Calculated properties

Fe2InGa3Se8 (space group C2, #5), NSP calculation
functional: rev-vdW-DF2
N(E) within ~0.4 eV of EF: 0.907 states/eV per atom

IrP (space group Pnma, #62)
functional: optB88-vdW
N(E) within ~0.4 eV of EF: 0.378 states/eV per atom

Na3Li3Zn2NiO6 (space group P31m, #157)
functional: DFT-PBEsol
remark: doubtful: the average over energy may be far from the value at the Fermi level itself, and can even change the other way
N(E) within ~0.4 eV of EF: 0.256 states/eV per atom

SnPt2SeS2 (space group C2/m, #12)
functional: r2SCAN-L
N(E) within ~0.4 eV of EF: 0.203 states/eV per atom

HfTiV2Pd12 (space group I4/mmm)
functional: DFT (r2SCAN)
N(E) within ~0.4 eV of EF: 0.479 states/eV per atom
max. atomic spin moment ms: 1.706 μ_B

Y4CoIrPd (space group P2/m)
functional: HSEsol+SOC
N(E) within ~0.4 eV of EF: 0.418 states/eV per atom

K2VBr6 (space group Fm-3m, #225), FM spin arrangement
functional: vdW-DF-cx
N(E) within ~0.4 eV of EF: 0.444 states/eV per atom
spin polarization near the Fermi level: 95.38 %
max. atomic spin moment ms: 1.086 μ_B

UNi6Ge6 (space group P6/mmm, #191)
functional: HSE12
N(E) within ~0.4 eV of EF: 0.157 states/eV per atom
spin polarization near the Fermi level: 5.36 %
max. atomic spin moment ms: 1.841 μ_B

Ni9GeSb2 (space group P4/mmm, #123), uniaxial [001] strain of -3%
functional: DFT-PBEsol
N(E) within ~0.4 eV of EF: 0.684 states/eV per atom
ΔE vs. the undeformed cell: 5.922 meV per atom
uniaxial stress (+ tensile, − compressive): -5.065 GPa

YSi3 (space group Pm-3m, #221)
functional: GAM
N(E) within ~0.4 eV of EF: 0.357 states/eV per atom

Sr6TaO8 (space group Fm-3m), -3% biaxial strain in the (001) plane
functional: hybrid DFT (HSE06)
N(E) within ~0.4 eV of EF: 0.271 states/eV per atom

CrRuIrGa (space group R3m, #160), uniaxial [1-100] strain of -1%
functional: DFT-PBEsol
remark: doubtful: the average over energy may be far from the value at the Fermi level itself, and can even change the other way
N(E) within ~0.4 eV of EF: 0.522 states/eV per atom

FeAl5 (space group P-62m, #189), FM spin arrangement
functional: WC
N(E) within ~0.4 eV of EF: 0.495 states/eV per atom
max. atomic spin moment ms: 0.001 μ_B
spin polarization near the Fermi level: 7.08 %

Ti5BSn3 (space group P63/mcm, #193)
functional: DFT-PBEsol
N(E) within ~0.4 eV of EF: 0.721 states/eV per atom

Li2Sn3PbTe6 (space group C2/m, #12)
functional: vdW-DF-cx
N(E) within ~0.4 eV of EF: 0.388 states/eV per atom

Mo2InGaO8 (space group Imm2, #44), P = 2.5 GPa
functional: MN15-L
N(E) within ~0.4 eV of EF: 0.194 states/eV per atom
spin polarization near the Fermi level: 99.36 %
max. atomic spin moment ms: 1.428 μ_B

Ba2CuB2O6 (space group R-3m, #166)
functional: DFT (r2SCAN)
N(E) within ~0.4 eV of EF: 0.196 states/eV per atom
spin polarization near the Fermi level: -99.92 %
max. atomic spin moment ms: 0.688 μ_B

CdSnSb2 (space group Amm2)
functional: revTPSS
N(E) within ~0.4 eV of EF: 0.236 states/eV per atom

MnRh2In4 (space group P4/mmm, #123)
functional: BLYP
N(E) within ~0.4 eV of EF: 0.549 states/eV per atom
max. atomic spin moment ms: 3.183 μ_B

Fe6In2SnPb3 (space group Imm2, #44), P = 6 GPa
functional: DFT-PBEsol
remark: not the ground state; doubtful: the average over energy may be far from the value at the Fermi level itself, and can even change the other way
N(E) within ~0.4 eV of EF: 0.704 states/eV per atom

HfMn2AsP (space group P4/nmm)
functional: PBEsol+SOC
N(E) within ~0.4 eV of EF: 0.639 states/eV per atom
max. atomic spin moment ms: 2.447 μ_B
maximum magnitude of the site-projected orbital moment: 0.035 μ_B

Ag2Zn5Al (space group Pbam, #55)
functional: DFT-PBEsol
N(E) within ~0.4 eV of EF: 0.315 states/eV per atom

Ta2Nb2Ru5Co (space group Cm, #8), Cm-ordered, unlike-pair fraction 80%
functional: DFT (r2SCAN)
N(E) within ~0.4 eV of EF: 0.574 states/eV per atom

AlBNAs (space group P3m1)
functional: hybrid DFT (HSE06)
N(E) within ~0.4 eV of EF: 0.127 states/eV per atom